Computed values

Task: estimate the PBE result for a neutral N vacancy (next to 3 Ta and 3 W) in TaW2N3 [P-6m2] (24-atom cell, from the pure elements).
Answer: formation energy 1.4 eV